{"formula": "Ti2ZrMoC4", "sg": "C2/m", "xc": "DFT-HSE06", "calculated band gap [eV]": 0.00}
{"formula": "C4H5ClN2O4", "sg": "P21/c", "case": "at 6 GPa", "xc": "r2SCAN+rVV10", "calculated band gap [eV]": 3.57}
{"formula": "Mg2Al2MnS6", "sg": "C2/m", "xc": "DFT-HSE06", "calculated band gap [eV]": 2.34}
{"formula": "PbSn2Se3", "sg": "Immm", "case": "+0.75% biaxial strain in the (001) plane", "xc": "DFT-HSE06", "calculated band gap [eV]": 0.00}
{"formula": "IrGe4", "sg": "P3121", "case": "+1% uniaxial strain along [11-20]", "xc": "DFT-HSE06", "calculated band gap [eV]": 0.00}
{"formula": "CoVO4", "sg": "Cmmm", "case": "+2% biaxial strain in the (100) plane, other dimensions held", "xc": "MS2", "calculated band gap [eV]": 0.00}
{"formula": "Li4Sr4Bi3Sb", "sg": "I4mm", "case": "+1.5% uniaxial strain along [100], other dimensions held", "xc": "evGW0@r2SCAN", "calculated band gap [eV]": 1.42}
{"formula": "2Ha-TaSe2", "xc": "HSE06+D3(BJ)", "calculated band gap [eV]": 0.00, "expt.": "band gap = 0 eV (2H, a metal, no gap)"}